formula  space group  case  theory  remark  result
Ag4 In1 Sc5(110)  P4/mmm, #123  7.2 Å film  r2SCAN+SOC  doubtful: it includes the strain energy of another functional's geometry  specific surface energy 1.23 J m⁻²
C1 Cr1 N1 W1(11-20)  P3m1, #156  4.2 Å film  DFT (PBEsol)  -  density of electronic states g(E) within roughly 0.2 eV on either side of the Fermi level 0.678 states/eV per atom; spin polarization near the Fermi level 14.39 %; maximum local spin moment 0.403 Bohr magnetons
D019 Ni3Sn(10-10)  -  4.5 Å film  HSE03  -  E_vac − E_F 4.53 eV
Cu1 Rh2 Sn2  Pmma, #51  -  N12  -  density of electronic states g(E) within roughly 0.4 eV on either side of the Fermi level 0.496 states/eV per atom
TlCO2H(001)  Pnna, #52  8.7 Å film  HISS+SOC  -  ionization potential 7.45 eV
chalcopyrite AgInSe2(110)  I-42d, #122  8.6 Å film  HSE06 hybrid DFT  -  ionization potential 6.26 eV
Pt2 S4 Te2 V1  C2/m, #12  free-standing 2D crystal, 2 layers  r2SCAN+D3(BJ)  -  density of electronic states g(E) within roughly 0.2 eV on either side of the Fermi level 0.130 states/eV per atom; maximum local spin moment 1.411 Bohr magnetons
Al4 Mo1  I4/m, #87  -  PBEsol+DMFT  -  maximum long-time d-shell magnetic moment in the paramagnetic phase 0.190 Bohr magnetons; largest instantaneous d-electron local moment 1.713 Bohr magnetons; quasi-particle mass in units of the bare band mass 1.102
Ag3 N1 O3 Se1  R3c, #161  phosphorus replacing selenium, 1 in 4  DFT (PBEsol)  -  total magnetic moment per cell 0.981 Bohr magnetons; maximum local spin moment 0.155 Bohr magnetons
Ca1 Fe1 Ni1 Si2  I-4m2, #119  -  WC  doubtful: it includes the strain energy of another functional's geometry  ΔE_f -0.60 eV atom⁻¹
Ge1 Sc2  P4/nmm, #129  -  DFT (PBEsol)  -  bulk elastic modulus 83 GPa
L12 AgCu3  Pm-3m, #221  -  TM  -  density of electronic states g(E) within roughly 0.2 eV on either side of the Fermi level 0.313 states/eV per atom